When HfN$_{7}$Nb$_{4}$Ta$_{2}$ [No. 8] (+0.5% biaxial strain in the (001) plane) is calculated with PBE, the density of states N(E) averaged over approximately E$_{F}$ ± 0.4 eV is 0.371 states/eV per atom, the E(ε) − E(0) is 0.785 meV per atom and the average of the two in-plane principal stresses (tension taken as positive) is 2.480 GPa.

We ran PBE on IrNi$_{4}$Pt$_{3}$Si$_{8}$ [No. 6] (+0.8% uniaxial strain along [100]) and found that its density of states N(E) averaged over approximately E$_{F}$ ± 0.4 eV is 0.277 states/eV per atom.

We ran LDA on Co$_{2}$NiSi$_{2}$Ti [No. 14] (+3.6% shear strain between [100] and [010]) and found that its density of states N(E) averaged over approximately E$_{F}$ ± 0.4 eV is 0.756 states/eV per atom.

When CGe$_{8}$Si$_{7}$ [No. 8] is calculated with LDA, the density of states N(E) averaged over approximately E$_{F}$ ± 0.4 eV is 0.080 states/eV per atom.

We ran revPBE on HfN$_{7}$Ti$_{6}$ [No. 12] (-2.4% uniaxial strain along [001], other dimensions held) and found that its density of states N(E) averaged over approximately E$_{F}$ ± 0.4 eV is 0.392 states/eV per atom.

We ran LDA on Ag11CuSn4 [Pmm2] (+2.4% biaxial strain in the (001) plane, other dimensions held) (remark: doubtful: the k-mesh, or the interpolation on it, may be too coarse) and found that its density of states N(E) averaged over approximately E$_{F}$ ± 0.4 eV is 0.260 states/eV per atom.

When delta-molybdenum mononitride [No. 186] is calculated with PBE, the density of states N(E) averaged over approximately E$_{F}$ ± 0.4 eV is 0.409 states/eV per atom.

We ran SCAN on C14 Cr$_{2}$Ta (+2.4% biaxial strain in the (11-20) plane) and found that its density of states N(E) averaged over approximately E$_{F}$ ± 0.4 eV is 0.887 states/eV per atom.

When HfSSe$_{3}$Ta [No. 156] is calculated with rev-vdW-DF2, the density of states N(E) averaged over approximately E$_{F}$ ± 0.4 eV is 0.340 states/eV per atom.

We ran r2SCAN on Co3C [Pnma] (-3.6% uniaxial strain along [100]) and found that its density of states N(E) averaged over approximately E$_{F}$ ± 0.4 eV is 0.826 states/eV per atom, its spin polarization near the Fermi level is -61.12 % and its largest local magnetic moment (spin contribution) is 1.312 μB.

We ran MS2 on WMo7N8 [P3m1] and found that its density of states N(E) averaged over approximately E$_{F}$ ± 0.4 eV is 0.386 states/eV per atom.

We ran LDA on CdMnPI [Cm] (+1% biaxial strain in the (001) plane) and found that its density of states N(E) averaged over approximately E$_{F}$ ± 0.4 eV is 0.399 states/eV per atom, its largest local magnetic moment (spin contribution) is 3.589 μB, its E(ε) − E(0) is 0.416 meV per atom and its average of the two in-plane principal stresses (tension taken as positive) is 0.234 GPa.